compound, symmetry, method, remark, alloy formation enthalpy from the I4̄ parent compounds BaSrSn₂N₄ and BaSrGe₂N₄ [meV atom⁻¹]
ordered Ba₀.₅Sr₀.₅Sn₀.₅Ge₀.₅N₂, I4̄, SCAN, doubtful: it includes the strain energy of another functional's geometry, 17.21